Calculated properties

[HSE06] rhombohedral Al5PSb4 in No. 160, +1% isotropic strain within the (0001) plane: strain component in the direction normal to (0001) = -0.508 %
[GW (G0W0 from HSE06)] orthorhombic O3PbZr in No. 38: computed VBM–CBM gap = 4.02 eV